Computed values

[LDA on r²SCAN+rVV10 geometries] unsupported 8-cation-layer Hf0.5Zr0.5O2 (110) slab cleaved from the monoclinic P21/c phase, Hf and Zr in alternate planes, with 2 H2O taken up on each face per 38 Å² cell (remark: not checked against measurements; sensitive to the arrangement of H): abs. face-to-face vacuum-level offset = 0.00 eV
[r²SCAN+rVV10] free-standing ZrO2 slab (parent phase: tetragonal P42/nmc, orientation: (110), cation layers: 6), indexed on a 3.6 × 3.6 × 5.2 Å cell, with 1 HF taken up on each face per 26 Å² cell (remark: not checked against measurements; it may have no barrier to the lower form; sensitive to the arrangement of H; only metastable): abs. face-to-face vacuum-level offset = 0.01 eV, change in ionization potential relative to the bare film (from the bulk VBM, averaged over both surfaces) = -0.04 eV
[HSE06 on r²SCAN+rVV10 geometries] unsupported 6-cation-layer HfO2 (010) slab cleaved from the monoclinic P21/c phase, with 2 HCl taken up on each face per 26 Å² cell (remark: not checked against measurements; sensitive to the arrangement of H): abs. face-to-face vacuum-level offset = 0.00 eV, change in ionization potential relative to the bare film (from the bulk VBM, averaged over both surfaces) = 0.17 eV